{"compound": "In7As5Sb2", "space_group": "Cm, No. 8", "system": "neutral In vacancy (site 4 of 7), 42-atom supercell, elemental reference states", "method": "SevenNet-0 (machine-learned potential)", "formation energy [eV]": 1.43}